Calculated properties

Task: estimate the DFT-HSE06 result for BiCsHIn in P3m1.
Answer: atomic volume 33.8 Å3/atom

Q: What does DFT-r2SCAN give for Co₅Pd in P3̄m1?
A: The atomic volume is 11.6 Å3/atom.

Q: What does DFT-HSE06 give for CdPb₃SnTe₅ in R3m (R3m ordering, 29% unlike pairs)?
A: The computed electronic band gap is 0.74 eV.

Task: estimate the DFT-PBEsol result for CoHf₂Si₂ in C2/m.
Answer: DOS near EF (about ±0.2 eV) 0.630 states/eV per atom

Q: What does MACE-MPA-0 (machine-learned potential) give for F₂O₆ScSe₂Y in Pm ((010) in-plane biaxial strain of +0.8%)?
A: The atomic volume is 16.4 Å3/atom.

Q: What does optB86b-vdW give for GeHf₃Si₂V₃ in P6̄2m (remark: doubtful: it includes the strain energy of another functional's geometry)?
A: The formation energy per atom is -0.24 eV atom⁻¹.

Q: What does HSE06+D3(BJ) give for C₁₂H₁₆Cl₂CuN₄O₂ in P1̄?
A: The magnetization M is 0.03 μB per atom.

Q: What does DFT-r2SCAN give for FeSc₄ in I4/m (uniaxial strain ∥ [001]: +3%, transverse dimensions constant)?
A: The mean distance to the closest neighbouring atom is 2.716 Å, the minimum distance from Fe to its nearest neighbors is 2.716 Å and the longest Fe–X distance (X = first-shell neighbor) is 2.716 Å.

Q: What does DFT (LDA) give for Ag₆AlInMg₈ in I4/mmm (remark: doubtful: it includes the strain energy of another functional's geometry)?
A: The formation energy per atom is -0.20 eV atom⁻¹.

Q: What does DFT-r2SCAN give for Al₂CSc₄SiZr₂ in I4/mmm (-1.2% strain applied along the [100] axis)?
A: The DOS near EF (about ±0.2 eV) is 0.444 states/eV per atom, the energy relative to the unstrained structure is 1.193 meV atom⁻¹ and the stress along the uniaxial loading direction (positive for tension) is -1.496 GPa.

Q: What does DFT-PBEsol give for Pb2CrWO6 in Fm-3m (-1.6% uniaxial strain along [110])?
A: The DOS near EF (about ±0.2 eV) is 0.196 states/eV per atom, the spin polarisation of the electronic states near the Fermi level is -93.59 %, the largest local magnetic moment (spin contribution) is 2.292 μB, the energy relative to the unstrained structure is 1.844 meV atom⁻¹ and the stress along the uniaxial loading direction (positive for tension) is -3.001 GPa.

Q: What does DFT-r2SCAN give for Mo₁₃TaW₂ in P4/mmm (remark: doubtful)?
A: The DOS near EF (about ±0.4 eV) is 0.540 states/eV per atom.